DFT results

N on As's site next to interstitial H in zinc-blende GaAs (space group F-43m) (charge 0, spin 1/2, about C3v symmetry, nucleus: As with 4 Ga at 2.45 to 2.46 Å, 10.3 Å from the atom with the most spin, mean of 3 alike) was studied in PBEsol on HSE06 geometries (remark: the isotropic part lacks core polarization; in a test radical the isotropic part was over 25% off the all-electron value), where its A_iso(⁷⁵As) equals 13.2 MHz and its b(⁷⁵As) (anisotropic hf term, A∥ = a + 2b) equals 0.40 MHz.